First-principles data

Compound  Symmetry  System  Theory  Remark  Result  experiment
Al1 Cu4 Pt2  Cm  -  PBEsol  -  near-Fermi-level density of states (DOS, window half-width ≈ 0.4 eV) 0.402 states/eV per atom  -
silver aluminum disulfide (100)  Pna2_1  16.4 Å thick  r²SCAN+D4  -  calculated smallest direct gap 2.252 eV  bulk AgAlS2 (chalcopyrite, I-42d): band gap = 3.13 eV
Ag1 Al4 Co2 (11-20)  R-3m  4.2 Å thick  PBEsol+SOC  -  calculated E_g 0.00 eV  -
P3 Pd4 Sr2 (100)  I-4m2  4.2 Å thick  PBEsol  -  calculated E_g 0.00 eV  -
Al1 Ni1 P1 (110)  F-43m  7.7 Å thick  r²SCAN  -  near-Fermi-level density of states (DOS, window half-width ≈ 0.2 eV) 0.195 states/eV per atom  -
Cu2 Ni1 Ru1  R3m  -  SevenNet-0 (machine-learned potential)  -  C44 39.75 GPa; VRH Poisson's ratio 0.395; longitudinal acoustic velocity (polycrystalline average) 4.749 km/s; transverse elastic wave velocity in the polycrystal 1.975 km/s; Debye temperature Θ_D from the average sound velocity 288.7 K  -
cadmium telluride (110)  Pnma  7.9 Å thick  PBEsol  -  E_vac − E_VBM 5.17 eV  CdTe (F-43m): ionisation energy = 5.78 eV ((110) face, photothreshold)
Rh3 Si1 Y2  P6_3/mmc  -  r²SCAN+SOC  -  near-Fermi-level density of states (DOS, window half-width ≈ 0.4 eV) 0.496 states/eV per atom  -
L10 VRh (110)  -  21.0 Å thick  PBEsol  -  near-Fermi-level density of states (DOS, window half-width ≈ 0.2 eV) 1.098 states/eV per atom  -
Ti3GaC  C2/m  -  PET-MAD-S 1.6 (machine-learned potential)  -  bulk modulus K 129 GPa  -
Ni1 O6 Ru1 Sr1 (11-20)  P312  10.0 Å thick  SevenNet-l3i5 (machine-learned potential)  -  E_surf 0.71 J m⁻²  -
scandium monogermanide  Pnma  -  r²SCAN  -  a-axis length 7.484 Å; unit-cell parameter b 3.750 Å; c lattice constant 5.426 Å  -
Hf2 Mo1 Pd1  P4/mmm  -  MGGAC  -  near-Fermi-level density of states (DOS, window half-width ≈ 0.4 eV) 0.641 states/eV per atom  -
S2 Se2 Ta1 W1  P3m1  Sb-for-W substitution, substitution level 1/4  rev-vdW-DF2  -  energy of substitution 4.01 eV  -
AlPSiS  -  neutral S-on-P antisite in a sheet, 48-atom cell  r²SCAN  doubtful: the cell's symmetry or starting geometry may have kept it from a lower structure  E_vac − E_VBM 4.45 eV  -
Ge2 S1 Sb4 Te7  Pm  neutral Ge self-interstitial, relative to the pure elements, supercell of 28 atoms  r²SCAN  doubtful: it includes the strain energy of another functional's geometry  formation enthalpy 1.95 eV  -
Sc3Se2S  Immm  (100) surface, 9.4 Å film  HSE06  -  calculated E_g 0.00 eV  -
Ba1 F6 V1 (11-20)  R-3m  7.4 Å thick  PBEsol  -  EA 5.47 eV  -
1T-silicon ditelluride  P-3m1  -  vdW-DF-C09  -  near-Fermi-level density of states (DOS, window half-width ≈ 0.4 eV) 0.431 states/eV per atom  -
Ti5Al3  Fmmm  -  EAM (force field)  -  average volume per atom 17.6 A^3/atom  -
Fe1 Mn1 Ti2 (110)  Fm-3m  4.1 Å thick  BEEF-vdW  doubtful  calculated E_g 0.00 eV  -
Cr4 Cu1 S8 Zn1  F222  neutral S self-interstitial, relative to the pure elements, supercell of 28 atoms  SevenNet-l3i5 (machine-learned potential)  -  formation enthalpy 1.96 eV  -
In1 Sc1 Se4 Tl2  P2/m  -  PBEsol  -  average volume per atom 25.8 A^3/atom  -
Ge3 Ru4 V1 (100)  I4/mmm  8.4 Å thick  PET-OMat-S (machine-learned potential)  -  E_surf 1.32 J m⁻²  -